Simulation summary

According to SevenNet-l3i5 (machine-learned potential), NbVN2 (P4/mmm) has a ΔHf of -0.90 eV/atom.
At the PET-OMat-S (machine-learned potential) level, Sc3InAl2N6 (C2) shows a ΔHf of -1.25 eV/atom.
According to MACE-MPA-0 (machine-learned potential), LaPb₂NbO₆ (Amm2) has a ΔHf of -2.34 eV/atom.
According to WC, BaCaZr2O6 (P4/mmm) (remark: doubtful: it includes the strain energy of another functional's geometry) has a ΔHf of -3.43 eV/atom.
At the DFT-PBEsol level, MgHfO₃ (C2/m) shows a ΔHf of -3.24 eV/atom.
According to PBE+U, Rb₆Ir₃CoO₁₂ (R3̄) has a ΔHf of -1.51 eV/atom.
At the DFT (LDA) level, CdZn₃O₄ (Cm) (remark: doubtful: it includes the strain energy of another functional's geometry) shows a ΔHf of -1.50 eV/atom.
According to DFT-PBE, SrCo₂As₄ (Fddd) has a ΔHf of -0.39 eV/atom.